{"compound": "the reaction AlH(acac)* → AlH* + acac* on Ru(0001)", "system": "acac: acetylacetonate", "method": "harmonic transition-state theory on rev-vdW-DF2", "remark": "this method missed its lab check on barriers", "base-10 logarithm of the forward reaction rate constant in s⁻¹ at 200 °C": -0.7, "base-10 logarithm of the forward reaction rate constant in s⁻¹ at 300 °C": 1.4, "base-10 logarithm of the forward reaction rate constant in s⁻¹ at 400 °C": 3.0, "common logarithm of the rate constant of the back reaction in s⁻¹ per site, at 300 °C and unit coverages": 10.4}
{"compound": "bis(1-dimethylamino-2-methyl-2-propoxo)germanium adsorbed on bare Cu(111)", "system": "coverage 0.67 per nm², intact", "method": "r2SCAN+rVV10", "shortest bond from adsorbate Ge to surface Cu [Å]": 2.33, "shortest bond from adsorbate O to surface Cu [Å]": 2.31, "largest Ge-N bond length change, adsorbed minus free molecule [Å]": -0.123, "largest Ge-O bond length change, adsorbed minus free molecule [Å]": -0.066, "largest C-H bond length change, adsorbed minus free molecule [Å]": 0.031}
{"compound": "CH₂CHCH on the Al-terminated (001) surface of θ-phase CuAl₂", "method": "RPBE//rev-vdW-DF2", "remark": "the same calculation in rev-vdW-DF2 missed its lab check", "formation energy relative to CH₄(g) and H₂(g) [eV]": 3.38}
{"compound": "Ti(HI)(NH)I₃/TiN(100) with mixed N/Ti termination", "method": "rev-vdW-DF2", "shortest Ti–N bond length between adsorbate and surface [Å]": 2.02, "shortest Ti(adsorbate)–Ti(surface) bond length [Å]": 2.85, "shortest I–Ti bond length between adsorbate and surface [Å]": 2.88, "shortest N–Ti bond length between adsorbate and surface [Å]": 2.00, "maximum Ti-I bond length within the adsorbate [Å]": 3.30, "internal I-H bond length of the adsorbate [Å]": 1.64}
{"compound": "amorphous InGaZnO4 of low density (5.24 g/cm³)", "system": "Zn atom (bonded to 4 O; 2.52 Å from the defect) at interstitial H (charge +1; as a hydroxyl; nearest metals Zn at 2.5 Å, Zn at 2.5 Å, In at 2.8 Å, In at 2.8 Å and Ga at 2.9 Å)", "method": "r²SCAN", "remark": "not checked against measurements; a learned potential made the glass; includes a lasting rearrangement of the glass; without the cell's charged background, about 0.2 eV higher per unit of positive charge; with the core hole its sign may differ", "Zn 1s binding energy shift in the initial-state approximation, relative to the Zn mean in the pristine film [eV]": -0.07, "initial-state Zn 1s core-level shift (CLS) from the same atom's binding energy in the pristine structure [eV]": -0.21}
{"compound": "H-terminated Si(111) with one H per top-layer Si atom", "system": "etch step (*Si)GeBr3 + Br(g) → *Si• + GeBr4(g) (Br• breaking the last Ge-Si back bond, from the Ge side), 1.15 nm² cell", "method": "r2SCAN+rVV10", "remark": "this method missed its lab check on barriers; a barrierless path may exist; semilocal DFT tends to lower or remove radicals' barriers; the saddle covers only a later part of the step", "reaction barrier with respect to the adsorbed reactant [eV]": 0.26, "overall activation barrier including product desorption (maximum energy increase from any state to a subsequent one) [eV]": 0.37}
{"compound": "amorphous SiO₂ film surface with an areal OH density of 4.1/nm²", "system": "reaction O-H* + MoOCl4 → O-MoOCl3* + HCl at a full inhibitor layer of bis(dimethylamino)dimethylsilane (bound by SiMe2(NMe2)2 + H* → SiC4H12N* + C2H7N; 2.1 per nm²), less one molecule per cell,, 1.45 nm² cell, gas at 10 Pa", "method": "transition-state theory on optB88-vdW//r2SCAN+rVV10", "remark": "not checked against measurements; one patch of a glass that a learned potential made; the adsorbed precursor is ionized, so this holds only at about one per cell; the reference layer relaxed to a lower form; the slab has a lower form; with estimated vibrations", "log10(net TOF / s⁻¹) at 250 °C, without competing reactions": -0.6, "log10(net TOF / s⁻¹) at 400 °C, without competing reactions": -0.5, "log10(net TOF / s⁻¹) at 550 °C, without competing reactions": -0.3}
{"compound": "gas-phase reaction PH2(CF3) → PH + CHF3", "method": "r2SCAN-D4//ωB97M-V", "remark": "not checked against measurements; the program warned about an electronic state; the products need a change of spin", "one-step activation enthalpy at 298 K [kJ/mol]": 292.7}
{"compound": "scission of chemisorbed HCHO into adsorbed HCO and adsorbed H on CsCl-type RuSi(110) with Ru/Si termination", "method": "rev-vdW-DF2", "remark": "this method missed its lab check", "activation energy from the adsorbed reactant [eV]": 0.53, "transition-state energy referenced to the vapor-phase reactant [eV]": -0.43}
{"compound": "a-InGaZnO (In:Ga:Zn = 3:1:1)", "system": "O atom (bonded to 1 In, 1 Ga and 2 Zn at 1.94 to 2.15 Å), defect-free, quenched sample 1", "method": "LAK on r2SCAN geometries", "remark": "such values missed their lab check; a learned potential made the glass", "¹⁷O NMR quadrupolar coupling parameter C_Q [MHz]": -2.92}
{"compound": "wurtzite-type ZnO with magnesium on 50% of the cation sites, segregated to every second (0001) plane", "system": "stress-free, Zn24Mg24O48 cell, single domain", "method": "HSE", "remark": "not checked against measurements", "second-order elastic constant C11 [GPa]": 210, "second-order elastic constant C12 [GPa]": 112, "second-order elastic constant C13 [GPa]": 98, "second-order elastic constant C33 [GPa]": 184, "second-order elastic constant C44 [GPa]": 50}
{"compound": "4H-SiC", "space_group": "P6₃mc, #186", "system": "lanthanum substitutional on silicon, 4H polytype, quasi-cubic (k) Si site, charge -1", "method": "PBEsol (partly with r2SCAN force constants) + T-matrix", "remark": "not checked against measurements; the defect's scattering is probably a little low; a weak resonance can come from the cell's size; from a small supercell, whose images affect the defect strongly", "frequency of resonant phonon scattering [THz]": 2.7}
{"compound": "amorphous Al₂O₃ film surface with an areal OH density of 7.2/nm²", "system": "reaction C6H6N* + H* → aniline at a full inhibitor layer of aniline (bound by aniline + OH* → C6H6N* + H2O; 4.5 per nm²), 1.11 nm² cell", "method": "r2SCAN+rVV10", "remark": "one patch of a glass that a learned potential made; the slab has a lower form", "partial charge of the reacting O atom at the transition state from Bader analysis [e]": -1.58, "partial charge of the reacting Al atom at the transition state from Bader analysis [e]": 2.56, "partial charge of the reacting H atom at the transition state from Bader analysis [e]": 0.60, "partial charge of the reacting N atom at the transition state from Bader analysis [e]": -1.43}
{"compound": "W_4 cluster supported on a WSe₂ monolayer", "system": "lowest heaped or upright form", "method": "r2SCAN+rVV10", "shortest W-W distance in the cluster [Å]": 2.28, "d_min(Se_surf) [Å]": 2.43, "sum of the Bader charges of the cluster atoms [e]": 1.11, "total Hirshfeld spin moment of the cluster [μ_B]": 0.0, "cluster–support adhesion energy, E_adh (gas-phase cluster fixed in the adsorbed geometry as reference, positive for binding) [eV]": 3.96}
{"compound": "substrate-free HfO₂ film 8 cation layers thick, cut parallel to the (110) plane of the tetragonal P42/nmc crystal", "system": "indexed on a 3.6 × 3.6 × 5.2 Å cell, with 2 H2O taken up on each face per 26 Å² cell", "method": "r2SCAN on r2SCAN+rVV10 geometries", "remark": "not checked against measurements", "parent bulk phase energy with the monoclinic (P21/c) bulk set to zero [meV per cation]": 147.5}
{"compound": "MoOBr2 adsorbed on Mo(110) precovered with 8.0 O per nm²", "system": "1.12 nm² cell", "method": "RPBE//rev-vdW-DF2", "remark": "the same calculation in rev-vdW-DF2 missed its lab check on clean surfaces", "energy of adsorption (negative = exothermic) [eV]": -1.99}
{"compound": "adsorbed Ni cluster of size n = 2 on Ta(110)", "system": "lowest form found, unreacted with the surface", "method": "RPBE", "remark": "the same calculation in r2SCAN+rVV10 missed its lab check", "energy gain per atom on clustering of isolated adatoms (positive if clustering is favorable) [eV]": 0.01, "energy cost of splitting off one atom as an isolated adatom [eV]": 0.02, "ΔE per atom relative to bulk metal [eV]": -0.42, "binding energy per atom relative to free atoms (positive = bound) [eV]": 4.55}
{"compound": "isolated neutral Mn–In diatomic system", "system": "lowest electronic state found, relative to the separate atoms", "method": "scalar-relativistic CCSD(T)", "remark": "not checked against measurements", "two-body interaction energy at 1.3 Å separation [eV]": 46.50, "two-body interaction energy at 1.5 Å separation [eV]": 20.65, "two-body interaction energy at 1.6 Å separation [eV]": 13.78, "two-body interaction energy at 1.8 Å separation [eV]": 6.204, "two-body interaction energy at 2 Å separation [eV]": 2.883, "two-body interaction energy at 2.2 Å separation [eV]": 1.102}
{"compound": "bare AlN(10-10)", "system": "C atom (in C3H9Si; bonded to 3 H and Si; one of 2 alike) of reacted SiMe3Cl (split into C3H9Si (on Al and N) and Cl (on Al)), coverage 1.08 per nm²", "method": "r2SCAN ΔSCF on r2SCAN+rVV10 geometries", "remark": "its lab check passed, but had no case like this; other products may be lower", "C 1s XPS binding energy referred to the vacuum level of the surface before adsorption and calibrated to a single measured peak [eV]": 288.81}
{"compound": "pair of neutral Be atoms in vacuum", "system": "lowest electronic state found, classical scattering by the repulsive part of the potential, by centre-of-mass energy", "method": "scalar-relativistic r2SCAN", "remark": "not checked against measurements", "σMT(E = 100 eV) [Å²]": 0.811, "σMT(E = 300 eV) [Å²]": 0.325, "σMT(E = 1000 eV) [Å²]": 0.0937, "σMT(E = 3000 eV) [Å²]": 0.0228}
{"compound": "monoclinic (P21/c) Hf0.5Zr0.5O2 with S on 6.25% of the anion sites", "system": "stress-free, one quasi-random Hf16Zr16O60S4 cell", "method": "r2SCAN+rVV10", "remark": "not checked against measurements", "average high-frequency dielectric constant ε∞": 5.22}
{"compound": "elementary step Rh(CH₃C(O)CC(CH₃)O)(CO)₂* → Rh(CO)₂* + CH₃C(O)CC(CH₃)O* over Al–Rh-terminated RhAl(110)", "method": "harmonic transition-state theory on r2SCAN+rVV10//rev-vdW-DF2", "remark": "the same calculation in rev-vdW-DF2 missed its lab check on barriers", "base-10 logarithm of the forward reaction rate constant in s⁻¹ at 200 °C": 11.6, "base-10 logarithm of the forward reaction rate constant in s⁻¹ at 300 °C": 11.7, "base-10 logarithm of the forward reaction rate constant in s⁻¹ at 400 °C": 11.8, "common logarithm of the rate constant of the back reaction in s⁻¹ per site, at 300 °C and unit coverages": 5.9}
{"compound": "amorphous In-Ga-Zn oxide (In:Ga:Zn = 4:2:3)", "system": "O atom (bonded to 1 In, 1 Ga and 1 Zn; 3.91 Å from the defect) at an O vacancy holding one H (charge +1; as H on metal; the missing O was bonded to 2 In and 2 Ga; nearest metals Ga at 1.8 Å, Ga at 2.1 Å, In at 2.5 Å, In at 2.5 Å and Zn at 3.2 Å)", "method": "HSE06 on r2SCAN geometries", "remark": "such values missed their lab check; a learned potential made the glass", "¹⁷O NMR quadrupolar coupling parameter C_Q [MHz]": 6.01}
{"compound": "clean (110) surface of NiAl", "system": "N atom (bonded to 2 C and Zr, and to Al of the surface; one of 2 alike) of intact adsorbed Zr(NMe2)4, coverage 1.08 per nm²", "method": "r2SCAN+rVV10", "internuclear distance of the nitrogen-carbon bond [Å]": 1.47, "internuclear distance of the nitrogen-zirconium bond [Å]": 2.37, "distance from adsorbate N to the bonded surface Al atom [Å]": 1.98, "height above the topmost non-hydrogen atom of the adsorbate-free surface [Å]": 2.4}
{"compound": "gas-phase EI fragmentation pathway FeH(CO) + e⁻ → [FeH]⁺ + CO + 2e⁻", "method": "B2GP-PLYP-D3(BJ)//ωB97X-D3(BJ)", "remark": "not checked against measurements; spin-contaminated", "thermochemical onset at 0 K [eV]": 9.14}
{"compound": "amorphous SiBCN network in which 8% of the atoms are hydrogen (simulation cell Si₂₈B₂₄N₅₄C₈H₁₀)", "system": "reaction B-C + H2O → B-OH + H-C of one molecule with one B-C bond, at one 1.55 Å bond picked as typical, with the attacked B bonded to 2 N and 1 C, and the leaving C to 2 B and 2 Si at angles of 99°, 111° and 118° to the bond, in the product", "method": "r2SCAN+rVV10", "remark": "the glass is a bond-switching model", "leaving-group distance d(B–C_lg) at the attacked B [Å]": 2.63, "d(B–O) between the attacked atom and the O from the molecule [Å]": 1.37, "interatomic distance between the reacting molecule's O and the migrating H [Å]": 2.53, "leaving C–transferred H separation [Å]": 1.06}
{"compound": "polar orthorhombic (Pca21) Hf0.5Zr0.5O2", "system": "(111) film at 0% biaxial strain, one quasi-random Hf16Zr16O64 cell, uniform polarization reversal with the polar and spacer layers swapping roles", "method": "r²SCAN", "remark": "the same calculation in r2SCAN+rVV10 missed its lab check; another path to the same state is lower; real films switch at far lower fields", "forward intrinsic coercive field (maximum-slope estimate from the switching path) [MV/cm]": 13.3, "backward intrinsic coercive field (maximum-slope estimate from the switching path) [MV/cm]": 13.0}
{"compound": "dimerized Ge(100)-(2×1) slab with one Ge–OH and one Ge–H bond per dimer (all Ge–OH on the same side of the row)", "system": "band of the rock of CH3 bonded to N (mixed with the antisymmetric deformation of CH3 bonded to N; the highest in wavenumber of 3 such; 3 modes per cell) at the reacting site after the step O-H* + Hf(NMe2)4 → O-Hf(NMe2)3* + HNMe2, 1.3 nm² cell", "method": "GGA-PBEsol", "remark": "not checked against measurements; the product may have lower forms", "absolute IR intensity A per cell (E-field perpendicular to the surface) [km/mol]": 16}
{"compound": "(110) face of rhodium with one nitrogen atom incorporated substitutionally in its first atomic layer", "system": "N relaxes off the site", "method": "RPBE on rescaled rev-vdW-DF2 geometries", "remark": "the same calculation in rev-vdW-DF2 missed its lab check on pure metals; metastable, as the impurity lies lower away from the site", "ΔE_sub (N from NH₃(g) − 3/2 H₂(g), Rh to Rh(s)) [eV]": 1.58, "energy of segregation from the corresponding site 5.2 Å deep to this site (negative if favorable) [eV]": -1.97}
{"compound": "H atom loss on electron ionization of gaseous CH₂CHO leaving a rearranged CHCHO⁺ cation and 2 free electrons", "system": "parent molecule: vinoxy radical", "method": "r2SCAN-D4//ωB97X-D3(BJ)", "remark": "not checked against measurements", "thermochemical onset at 0 K [eV]": 11.04}
{"compound": "anatase (TiO₂)", "system": "oxygen vacancy, charge +2, atom: Ti with 5 O at 1.80 to 1.93 Å, 1.8 Å from the defect", "method": "HSE06 ΔSCF on r2SCAN geometries", "remark": "such values missed their lab check, which had only other elements", "EB(Ti 2p) − EB(Ti 2p, perfect crystal) [eV]": -0.27}
{"compound": "surface reaction CH₃N_ads → CH₂N_ads + H_ads on C54-type TiSi₂(131) terminated by both Si and Ti atoms (axis convention a < b < c)", "method": "optB88-vdW//rev-vdW-DF2", "remark": "the same calculation in rev-vdW-DF2 missed its lab check", "activation energy from the adsorbed reactant [eV]": 0.81}